* tetragonal PtNiAl2 in I-4m2, point defect Zn_Pt, 1 in 9: DFT-r2SCAN lattice constant a 3.632 Å, lattice constant c 8.008 Å, mean distance from the doped site to its 12 nearest neighbours 2.638 Å, change in volume per atom 0.002 %
* NiAuSnSb, thin film exposing the (11-20) face, about 10 Å thick (on the ordered crystal's own axes), with Ge for the outermost Sn: rev-vdW-DF2 calculated band gap 0.00 eV
* trigonal Zr3CoAl3Sn2 in P31m: DFT-r2SCAN density of states within about 0.4 eV of the Fermi level 0.412 states/eV per atom, spin polarisation near the Fermi level -3.85 %, largest spin moment on one atom 1.088 μB
* Y2Au3AgGa4 in P-4m2, neutral Y interstitial, 30-atom cell, from the pure elements: DFT-PBEsol (remark: doubtful) formation energy 1.24 eV
* monoclinic TeSO4 in Cc, point defect Li_i^×, 24-atom cell, from the pure elements: DFT-HSE06 formation energy -1.03 eV
* tetragonal Ni4Si in I4/m: r2SCAN+rVV10 volume 10.3 Å³/atom
* tetragonal LuAgTe2(100) in P-42_1m, 6.9 Å film: r2SCAN+SOC electron affinity 3.88 eV
* triclinic ordered In0.5Ga1.5S3 in P1: DFT-r2SCAN mean electron effective mass 0.26 m_e
* tetragonal Fe2Co(110) in I4/mmm, 9.9 Å film: HSE12s calculated band gap 0.00 eV
* tetragonal Mg4Au3Ga(110) in P4/mmm, 6.9 Å film: DFT-r2SCAN work function 4.02 eV
* monoclinic In2GaAl3P6 in Pm, point defect Si_In (site 2 of 2), 1 in 4: rev-vdW-DF2 (remark: doubtful: it includes the strain energy of another functional's geometry) substitution energy 0.90 eV
* monoclinic Ba2Cu2Cr2TeS5 in Pm: DFT-r2SCAN mean distance from Te to its 3 nearest neighbours 2.687 Å, mean distance from S to its 3 nearest neighbours 2.435 Å
* monoclinic Ga2AlAs3 in Cc, point defect Al_i^×, 48-atom cell, from the pure elements: PET-MAD-S 1.6+D3(BJ) (machine-learned potential) formation energy 2.11 eV
* tetragonal CaPdAuAg(100) in I-4m2, 4.2 Å film: DFT-PBEsol density of states within about 0.2 eV of the Fermi level 0.327 states/eV per atom
* tetragonal VPd2Zn(110) in P4/mmm, 5.8 Å film: DFT-r2SCAN mean distance to the nearest neighbour 2.578 Å, distance between the film's outermost nuclei 4.311 Å, shortest distance between two atoms 2.457 Å
* 6H-silicon carbide, point defect Au_Si (site 3 of 3), 1 in 24: DFT-HSE06 (remark: doubtful) net spin moment of the cell 0.500 μB, largest spin moment on one atom 0.115 μB
* monoclinic K2AuAgO4 in Pm, point defect Hg_Ag, 1 in 4: DFT-PBEsol (remark: doubtful) calculated widest gap near the Fermi level 0.349 eV
* hexagonal TiRh3 in P6_3/mmc, point defect Au_Rh, 1 in 18: DFT-r2SCAN substitution energy 0.44 eV
* Sc4GeTe4 in C2/m, (110) surface, 3.8 Å film: DFT (LDA) ionization energy 4.95 eV
* tetragonal Zr5AgIn4(110) in P4/mmm, 8.8 Å film: DFT-PBEsol density of states within about 0.2 eV of the Fermi level 1.048 states/eV per atom
* VMn3Te8, point defect Cr_Mn in a sheet, 1 in 9: r2SCAN+rVV10 (remark: doubtful: it includes the strain energy of another functional's geometry) substitution energy 0.09 eV
* orthorhombic CsVSe3 in C222_1, point defect Vac_Cs^×, 40-atom cell, from the pure elements: SevenNet-l3i5 (machine-learned potential) formation energy 2.60 eV
* Au5AgGa2 in I4/mcm, Cu substituting for Ag, 1 in 4: DFT-r2SCAN lattice constant a 7.051 Å, lattice constant c 10.98 Å, mean distance from the doped site to its 10 nearest neighbours 2.772 Å, change in volume per atom -1.100 %
* cubic Pd2AuBi(110) in Fm-3m, 7.0 Å film: DFT-r2SCAN density of states within about 0.2 eV of the Fermi level 0.398 states/eV per atom
* hexagonal LiBaBi in P6_3/mmc, point defect Sb_Bi, 1 in 8: DFT (LDA) (remark: doubtful: it includes the strain energy of another functional's geometry) substitution energy -0.23 eV
* monoclinic TiSn3S8 in P2/m, two-dimensional crystal, 1 layer: DFT (LDA) hole mass (harmonic mean over directions) 0.290 m_e
* rhombohedral CsRbBr2F12 in R-3m: PET-MAD-S 1.6 (machine-learned potential) volume 17.4 Å³/atom
* orthorhombic La4H3FCl8 in Imm2: HSE06+D3 mean distance from F to its 3 nearest neighbours 2.370 Å
* rhombohedral NaLuSe2(11-20) in R-3m, 10.0 Å film: HSE12 ionization energy 5.40 eV
* Ba2MgP2 in Cmc21: DFT-PBEsol bulk modulus 41 GPa
* tetragonal Ti2Si in I4/mcm, point defect Ge_Si, 1 in 8: DFT-r2SCAN density of states within about 0.4 eV of the Fermi level 0.558 states/eV per atom
* cubic CaLaAuSn in F-43m, point defect Ca_Sn^×, 32-atom cell, from the pure elements: AM05 (remark: doubtful: it includes the strain energy of another functional's geometry) formation energy 1.76 eV